DFT results

Li7Co2O7 in P-31m
functional: r2SCAN
formation energy with respect to competing phases: 43 meV/atom
DOS(EF): 0.12 per eV per atom